We ran rev-vdW-DF2 on an ordered monolayer of the sulfonic acid C18H38O3S (R-SO3H → RSO3* + ½ H2, R = octadecyl) on unmodified cobalt (0001) (4.76 molecules per square nanometre, with 1 in the computational cell) (remark: not checked against measurements) and found that its average reaction energy per adsorbate (uncoated surface and gas as reference, negative = favourable) is -2.71 eV, its ΔE_rxn per unit area (vs uncoated surface + gas, negative if exothermic) is -12.9 eV/nm² and its bare-surface work function Φ0 is 5.22 eV.